compound	space group	system	theory	remark	result
MgSnO$_3$	P4/mbm	-	DFT (PBEsol)	-	median energy of the optical transitions 8.102 eV
Pd$_3$ZnO$_6$	Cmmm	-0.5% [010] uniaxial strain	DFT (PBEsol)	-	median energy of the optical transitions 2.353 eV; energy relative to the unstrained cell 0.247 meV/atom; uniaxial stress, positive in tension -1.260 GPa
MgTe	P4$_2$/mnm	+1% [100] uniaxial strain	WC	-	median energy of the optical transitions 4.942 eV; energy relative to the unstrained cell -0.154 meV/atom; uniaxial stress, positive in tension 0.016 GPa
RhAsS	Pmn2$_1$	in the CoAsS lattice	DFT (r2SCAN)	-	median energy of the optical transitions 3.952 eV
Sr$_4$Ga$_6$O$_{12}$S	I-43m	-	mTASK	-	median energy of the optical transitions 12.53 eV
Cs$_2$MgIBr$_3$	Immm	at 1.5 GPa	DFT (PBEsol)	-	median energy of the optical transitions 7.880 eV
CsAgCdTe$_2$	I-4m2	-	rev-vdW-DF2	-	median energy of the optical transitions 3.981 eV
InSnO$_3$	P-31m	ε$_{biax}$ = -0.8% in the (0001) plane	mTASK	-	median energy of the optical transitions 8.321 eV
Bi2Se3	P21/m	-	HSE06+BSE	-	median energy of the optical transitions 2.868 eV
Sc$_2$AlNbO$_7$	C2/m	C2/m-type order, 100% pairs of dissimilar atoms	HSE12	-	median energy of the optical transitions 10.31 eV
Ga2Al3P5	Cm	-	DFT (PBEsol)	-	median energy of the optical transitions 4.535 eV
Na$_2$LiAg$_3$C$_6$	R32	-	HSE06+BSE	-	median energy of the optical transitions 5.195 eV
InNbO$_4$	C2/c	-	DFT (r2SCAN)	-	median energy of the optical transitions 7.777 eV
Be$_2$Zn$_2$STe$_3$	Pmm2	at 1 GPa	TASK	-	median energy of the optical transitions 6.495 eV
RbICl$_6$	R-3m	-	DFT (r2SCAN)	doubtful: two programs disagree under PBEsol	median energy of the optical transitions 4.354 eV
cubic perovskite PbSnO$_3$	-	-	DFT (r2SCAN)	-	median energy of the optical transitions 6.608 eV